Computed values

A surface Co atom (bonded to 6 Si, and to S of the adsorbate; level with the adsorbate-free surface's top heavy atom) beside reacted SF6 (split into F3S (on Co) and 3 × F (on Si)) on bare CoSi₂(111) slab whose topmost trilayer is Si–Co–Si (adsorbate coverage of 0.91 per nm²) was studied in r²SCAN+rVV10 (remark: other products may be lower), where its minimum bond distance r_min(Co–Si) equals 2.34 Å, its largest bond length d(Co–Si) equals 2.42 Å and its Co(surface)-S(adsorbate) bond distance equals 1.91 Å.